Simulation summary

baddeleyite (ZrO$_{2}$), (Ge$_{\mathrm{Zr}}$–Ge$_{\mathrm{Zr}}$) defect complex, charge +1, spin 1/2, about Ci symmetry, nucleus: Zr with 7 O at 2.01 to 2.31 Å, 2.26 Å from the atom with the most spin, mean of 2 alike | r2SCAN on HSE06 geometries | C$_{Q}$(⁹¹Zr) -35.2 MHz | spin density integrated over the atom's Voronoi cell -0.002 electrons
HfZrO4 (Pc), La on Hf's site next to Y on Hf's site, polar orthorhombic phase, Hf and Zr in alternate (001) planes, charge -1, spin 1/2, about C1 symmetry, nucleus: Zr with 7 O at 2.04 to 2.30 Å, 4.04 Å from the atom with the most spin | PBEsol on HSE06 geometries (remark: this charge is never the stable one) | C$_{Q}$(⁹¹Zr) 22.9 MHz | spin density integrated over the atom's Voronoi cell 0.009 electrons